First-principles data

The (110) surface plane of chalcopyrite CuTlSe2 (film 4.1 angstroms in thickness) was studied in PET-OMat-S (machine-learned potential), where its surface energy per unit area equals 0.2 J/m2.
The (10-10) surface plane of 2H-ZnS (film 6.6 angstroms in thickness) was studied in PET-OMAD-S+D3(BJ) (machine-learned potential), where its surface energy per unit area equals 0.7 J/m2.
Within DFT-PBE, the (110) surface of CrSi2 (space group I4/mmm) (8.7 Å film) (remark: doubtful) is found to have a surface energy per unit area of 2.0 J/m2.
Within DFT-r2SCAN, the (010) surface plane of Pt2S2SeTe (space group Cm) (film 5.6 angstroms in thickness) (remark: doubtful: it includes the strain energy of another functional's geometry) is found to have a surface energy per unit area of 0.9 J/m2.
Within DFT-PBEsol, the (010) surface plane of PbSi2Ge3 (space group Imm2) (film 18.3 angstroms in thickness) is found to have a surface energy per unit area of 1.0 J/m2.
Within DFT-PBE, the (11-20) surface plane of ScAlO3 (space group R3c) (film 5.1 angstroms in thickness) is found to have a surface energy per unit area of 1.3 J/m2.
Within SevenNet-l3i5 (machine-learned potential), the (11-20) surface plane of In2CO (space group P3m1) (film 3.7 angstroms in thickness) is found to have a surface energy per unit area of 0.8 J/m2.
Within MACE-MPA-0 (machine-learned potential), the (010) surface plane of CrTiHfN3 (space group Imm2) (film 4.3 angstroms in thickness) is found to have a surface energy per unit area of 1.2 J/m2.
The (11-20) surface of Al2CO (space group P-6m2) (6.9 Å film) was studied in DFT-PBEsol, where its surface energy per unit area equals 1.3 J/m2.
Within DFT-r2SCAN, the (110) surface plane of TiWRh2 (space group P4/mmm) (film 3.9 angstroms in thickness) (remark: doubtful: it includes the strain energy of another functional's geometry) is found to have a surface energy per unit area of 2.4 J/m2.
Within vdW-DF2, the (010) surface of W3Mo2 (space group Fmmm) (8.9 Å film) (remark: doubtful: it includes the strain energy of another functional's geometry) is found to have a surface energy per unit area of 2.6 J/m2.
Within DFT-PBEsol, the (100) surface of CaRuO3 (space group Pnma) (11.1 Å film) is found to have a surface energy per unit area of 1.4 J/m2.
Within PET-MAD-S 1.6 (machine-learned potential), the (001) surface plane of AgCuSn (space group I4/mmm) (film 18.9 angstroms in thickness) is found to have a surface energy per unit area of 0.6 J/m2.
The (11-20) surface plane of Ga3PAsSb (space group P3m1) (film 6.1 angstroms in thickness) was studied in DFT-PBEsol, where its surface energy per unit area equals 0.6 J/m2.
The (111) surface plane of L12 Ni3Fe (space group Pm-3m) (film 4.0 angstroms in thickness) was studied in DFT-PBE (remark: doubtful: it includes the strain energy of another functional's geometry), where its surface energy per unit area equals 2.0 J/m2.
Within DFT-PBE, the (010) surface of Nb2AsP (space group Imm2) (6.8 Å film) (remark: doubtful: it includes the strain energy of another functional's geometry) is found to have a surface energy per unit area of 2.4 J/m2.
The (110) surface plane of PdIn (space group Pm-3m) (film 9.2 angstroms in thickness) was studied in DFT-PBEsol, where its surface energy per unit area equals 0.9 J/m2.
Within DFT-PBE, the (010) surface plane of Ag3O4 (space group P21/c) (film 13.9 angstroms in thickness) is found to have a surface energy per unit area of 0.9 J/m2.
The (11-20) surface plane of Ga4AlP2As3 (space group R3m) (film 7.8 angstroms in thickness) was studied in AM05 (remark: doubtful: it includes the strain energy of another functional's geometry), where its surface energy per unit area equals 0.7 J/m2.
The (11-20) surface plane of TiTaC2 (space group R-3m) (film 7.7 angstroms in thickness) was studied in DFT-PBEsol, where its surface energy per unit area equals 3.8 J/m2.
The (100) surface plane of Ga4AlBi5 (space group Imm2) (film 9.0 angstroms in thickness) was studied in PET-OMat-S (machine-learned potential), where its surface energy per unit area equals 0.3 J/m2.
The (10-10) surface plane of InGa5P3As3 (space group P31m) (film 18.1 angstroms in thickness) was studied in PW91 (remark: doubtful: it includes the strain energy of another functional's geometry), where its surface energy per unit area equals 0.5 J/m2.
Within DFT-PBEsol, the (11-20) surface of CoNiAl (space group P3m1) (6.5 Å film) is found to have a surface energy per unit area of 2.0 J/m2.
The (11-20) surface plane of In2GaAl2P5 (space group R3m) (film 6.0 angstroms in thickness) was studied in DFT-PBE (remark: doubtful: it includes the strain energy of another functional's geometry), where its surface energy per unit area equals 0.7 J/m2.
Within r²SCAN+D3(BJ), the (11-20) surface plane of MgSnN2 (space group R3m) (film 5.1 angstroms in thickness) (remark: doubtful: it includes the strain energy of another functional's geometry) is found to have a surface energy per unit area of 1.8 J/m2.
Within rev-vdW-DF2, the (001) surface plane of tetragonal LaNbO4 (film 8.8 angstroms in thickness) (remark: doubtful: it includes the strain energy of another functional's geometry) is found to have a surface energy per unit area of 0.9 J/m2.
Within DFT-PBE, the (10-10) surface plane of ScAlN2 (space group R-3m) (film 3.5 angstroms in thickness) (remark: doubtful: it includes the strain energy of another functional's geometry) is found to have a surface energy per unit area of 2.1 J/m2.
Within PET-MAD-S 1.6 (machine-learned potential), the (11-20) surface plane of PdPtTe2 (space group R3m) (film 6.0 angstroms in thickness) is found to have a surface energy per unit area of 0.5 J/m2.
The (11-20) surface of Ga2CO (space group P3m1) (10.0 Å film) was studied in BLYP (remark: doubtful: it includes the strain energy of another functional's geometry), where its surface energy per unit area equals 0.9 J/m2.
Within RPBE, the (11-20) surface of MgZn4Te5 (space group R3m) (4.4 Å film) (remark: doubtful: it includes the strain energy of another functional's geometry) is found to have a surface energy per unit area of 0.2 J/m2.
Within SevenNet-0 (machine-learned potential), the (10-10) surface plane of CoAgSb2 (space group P-3m1) (film 10.4 angstroms in thickness) is found to have a surface energy per unit area of 0.6 J/m2.
Within SevenNet-0 (machine-learned potential), the (11-20) surface plane of CdHgS2 (space group R3m) (film 6.3 angstroms in thickness) is found to have a surface energy per unit area of 0.3 J/m2.